DFT results

[rev-vdW-DF2] Ti in place of one Si atom in the top plane of the Si/Ti-terminated Ti5Si3(0001) surface: Ti height above the topmost atoms of the clean surface = 0.07 angstrom, Ti displacement from the ideal lattice site = 0.26 angstrom, r(Ti–Ti) to the nearest neighbouring Ti atom = 2.56 angstrom, shortest d(Ti–Si) = 2.85 angstrom, QTAIM charge of Ti = -0.16 e, largest shift in a host atom's position = 0.44 angstrom
[HSE06] Pd on W's site in free-standing monolayer 2H-WS2 (remark: such values missed their lab check): (+/0) CTL above the VBM = 0.49 eV, (+/0) CTL below the CBM = 1.87 eV, absolute (+1/0) transition level (vacuum level = 0) = -5.62 eV, (0/-) CTL above the VBM = 1.62 eV, (0/-) CTL below the CBM = 0.74 eV, absolute (0/-1) transition level (vacuum level = 0) = -4.50 eV
[HSE06] wurtzite ZnO (P63mc), Sn on Zn's site, in its lowest form at each charge (remark: unreliable, as a carrier is only weakly bound; not checked against measurements): E_f(strained) − E_f(unstrained) for q = +1 at EF = E_VBM, hydrostatic ΔV/V0 = -1.5% = 177 meV, formation enthalpy change of the defect in charge state +1 with -2% equibiaxial strain in the (001) plane, Fermi energy at the valence-band edge = 267 meV, formation energy change ΔE_form at the VBM for defect charge +1 (uniaxial stress ∥ [100], -1% strain) = 56 meV, formation energy change ΔE_form at the VBM for defect charge +1 (uniaxial stress ∥ [100], +1% strain) = -26 meV
[r2SCAN+rVV10//rev-vdW-DF2] Si-terminated PtSi(011) slab (axes b < a < c) carrying adsorbed Si2Cl6 (remark: the same calculation in rev-vdW-DF2 missed its lab check): ΔE_ads (negative for stable adsorption) = -0.57 eV, ΔEf (vs. HCl(g), SiH4(g), H2(g)) = -5.49 eV
[B2GP-PLYP-D3(BJ)//ωB97X-D3(BJ)] gas-phase dissociative ionization e⁻ + Zr(OtBu)3 → Zr(OtBu)2⁺ + OtBu + 2 e⁻ (remark: not checked against measurements): 0 K thermochemical threshold energy = 10.82 eV
[transition-state theory on r2SCAN+rVV10] amorphous Si3N4 with 4.3 NH2 and 4.3 NH per nm², reaction Ru(PhEt)(Et-chd) → Ru(PhEt)* + Et-chd (Ru(PhEt)(Et-chd) = (1-ethyl-1,4-cyclohexadiene)(ethylbenzene)ruthenium), 1.16 nm² cell, gas at 10 Pa (remark: this method missed its lab check on sticking probabilities; a lower path may exist; an approximate top, which may be no true saddle; its edge-sharing tetrahedra may be unusually reactive; one patch of a glass that a learned potential made; the slab has a lower form): log10 of the reverse rate constant in s⁻¹ at 250 °C = 11.7, lg of the reactive collision probability at the surface at 250 °C = -14.7
[ωB97M-V//ωB97X-D3(BJ)] NH3 elimination from gaseous HfF(NH3)⁺ yielding HfF⁺ (remark: not checked against measurements; spin-contaminated): fragmentation energy at 0 K = 2.13 eV
[ωB97M-V/SMD//B3LYP-D4] first TS of W-O cleavage (WO3 cluster model WO2(OH)-OWO2OH, etchant HF with H3O⁺, aqueous), 3 further explicit waters, etchant at 1 mol/L, its parts already together, a path on which the metal first binds the new group; at this point: W-F forms and H transfer: Wiberg bond order (WBO) of the tungsten–oxygen bond to the leaving group = 0.69, IAO-derived charge of the tungsten center = 2.11 e, IAO atomic charge on the departing O atom = -0.81 e, WBI(W–F, forming) = 0.03